DFT results

We ran r2SCAN+U on TlCrMoF$_6$ [C2/c] and found that its number of electrons in occupied 6s states per Tl atom is 1.9, its occupied Tl 6s band centre relative to the VBM is -4.32 eV, its number of electrons in occupied 6p states per Tl atom is 0.3, its occupied Tl 6p band centre relative to the VBM is -6.15 eV, its number of electrons in occupied 3d states per Cr atom is 4.3 and its occupied Cr 3d band centre relative to the VBM is -1.67 eV.
We ran r²SCAN on SrCaMg$_2$F$_8$ [I-4] and found that its number of electrons in occupied 2p states per F atom is 5.8 and its occupied F 2p band centre relative to the VBM is -1.08 eV.